optB88-vdW//rev-vdW-DF2 predicts that the reaction N2H4* → 2 NH2* on Ru(0001) precovered with 0.6 cymene per nm² (1.59 nm² cell, cymene: p-cymene) (remark: the same calculation in rev-vdW-DF2 missed its lab check on clean surfaces' barriers) has an activation energy (Ea) relative to the adsorbed reactant state of 0.25 eV and an Ea of the reverse step, with the products adsorbed apart as the reference of 2.06 eV.

rev-vdW-DF2 gives SiH₃CH₂CHCH₂ dissociation into CH₂CHCH₂ and SiH₃ on the Ni-terminated (100) surface of δ-Ni₂Si (lattice axes b < a < c) (remark: this method missed its lab check; the barrier may be too low, as DFT didn't follow the whole path; it probably has a faster way to split) an activation energy (Ea) relative to the adsorbed reactant state of 1.24 eV and an apparent activation barrier, referenced to the gas-phase reactant of -1.54 eV.

r2SCAN+rVV10//rev-vdW-DF2 gives the splitting of surface-bound AlCl into adsorbed aluminum and chlorine atoms on Mo(111) (remark: the same calculation in rev-vdW-DF2 missed its lab check) an activation energy (Ea) relative to the adsorbed reactant state of 0.15 eV and an apparent activation barrier, referenced to the gas-phase reactant of -3.99 eV.

optB88-vdW//rev-vdW-DF2 gives H₂_ads → 2 H_ads on Rh(111) (CH₂CHCH₂ precoverage = 3.0 nm⁻²) (1.01 nm² cell) (remark: the same calculation in rev-vdW-DF2 missed its lab check on clean surfaces' barriers; an adsorbed state may be short-lived; it may split as it lands) an activation energy (Ea) relative to the adsorbed reactant state of 0.02 eV.